First-principles data

cubic CuFe5O8 (F-43m) by DFT-r2SCAN => total magnetic moment per atom 1.07 Bohr magnetons per atom; vs lab value: Cu0.5Fe2.5O4 (alloy, spinel, Fd-3m): saturation moment per atom = 0.723 μB (polycrystal, quenched from 1150 °C)
trigonal NiAuBi2 (P-3m1) by DFT-r2SCAN => total magnetic moment per atom 0.00 Bohr magnetons per atom
orthorhombic LiCr3O8 (Pnnm) by r2SCAN+U => total magnetic moment per atom 0.00 Bohr magnetons per atom
LiCN (Pnma) by DFT-PBE => total magnetic moment per atom 0.00 Bohr magnetons per atom